Simulation summary

Fm-3m Al (111)/P63mc CuI (11-20); r²SCAN+rVV10 (remark: this method failed a lab check: work of separation); work per unit area to separate the interface into two free surfaces 0.633 J m-2
CaGaGeN3 (Cc); DFT-r2SCAN; K0 159 GPa
Ba2BN2F (R-3m); DFT-PBEsol; formation enthalpy -1.72 eV atom⁻¹
Na on AlSb (001); DFT-r2SCAN; energy per unit interface area -0.868 J m-2